DFT results

We ran transition-state theory on r2SCAN+rVV10 on the reaction [C6H5N]H* + Hf(NEtMe)4 → [C6H5N]Hf(NEtMe)3* + HNEtMe (Hf(NEtMe)4 = tetrakis(ethylmethylamido)hafnium) at a full inhibitor layer of aniline (bound by aniline → C6H6N* + ½ H2; 1.9 per nm²) on bare Ru(0001) (1.57 nm² cell, gas at 10 Pa) (remark: not checked against measurements; with estimated vibrations) and found that its common logarithm of the net per-site reaction rate in s⁻¹ at 150 °C, competition from other reactions ignored is 2.0, its common logarithm of the net per-site reaction rate in s⁻¹ at 250 °C, competition from other reactions ignored is 0.3 and its common logarithm of the net per-site reaction rate in s⁻¹ at 350 °C, competition from other reactions ignored is -0.9.
When a C atom (bonded to H and 3 F) of gaseous trifluoromethane (CHF3) (free molecule) is calculated with r2SCAN on r2SCAN+rVV10 geometries, the C Bader charge (ground state) is 1.84 e and the Bader charge of C with the core hole (hole charge included) is 0.92 e.